| Formula | Symmetry | Method | Volume per atom [Å^3/atom] |
|---|---|---|---|
| ordered Ti$_{0.5}$Zr$_{0.5}$ | I4/mmm | SG4 | 19.4 |